DFT results

r2SCAN run on Ti2N (P4_2/mnm, no. 136), Ar at a vacancy trap on the N sublattice, Ar next to 6 Ti finished: shortest argon-titanium distance = 2.24 Å, distance from Ar to the nearest ideal N lattice site (vacant) = 0.00 Å
r2SCAN run on TiAl (P4/mmm, no. 123), migration of the Ar interstitial, at the highest saddle for diffusion in three dimensions, Ar next to 3 Ti and 3 Al, host Al displaced off the lattice sites (remark: run without spin, though r2SCAN would give the crystal moments) finished: shortest argon-titanium distance = 2.18 Å, shortest argon-aluminum distance = 2.24 Å, distance from Ar to the nearest ideal Al lattice site (vacant) = 1.39 Å, argon hopping distance = 1.53 Å